formula & space group & system & theory & remark & result \\
\hline
amorphous 3:1:1 indium-gallium-zinc oxide & - & In atom (bonded to 5 O at 2.06 to 2.29 Å), non-defective cell, melt-quench realization 6 & DFT-r2SCAN & such values missed their lab check, which had only other elements; a learned potential made the glass & C_Q(¹¹⁵In) 163 MHz; asymmetry η_Q of the quadrupole coupling tensor 0.79 \\
rhombohedral bismuth triselenide & R-3m, no. 166 & interstitial hydrogen atom (H(i)) & DFT-HSE06 & a lower state may be missing; this method missed its lab check & maximum stable charge state 1 e; lowest stable charge state 0.00 e \\